Compound; System; Functional; Remark; Initial-state O 1s binding-energy shift (relative to its element's mean in the defect-free film) [eV]; Initial-state O 1s binding-energy shift (relative to the same atom without the defect) [eV]
low-density non-crystalline InGaZnO4 (mass density 5.53 g/cm³); "O atom (bonded to 1 Ga and 2 Zn; to 1 In, 1 Ga and 2 Zn without the defect; 3.33 Å from the defect) at interstitial H (charge -1; as H on metal; nearest metals In at 1.7 Å, Zn at 2.7 Å, In at 2.7 Å, Zn at 3.9 Å and Ga at 3.9 Å)"; r2SCAN meta-GGA; "not checked against measurements; a learned potential made the glass; usually not the lowest form at this charge; includes a lasting rearrangement of the glass; without the cell's charged background, about 0.2 eV higher per unit of positive charge; with the core hole its sign may differ"; 0.18; -0.16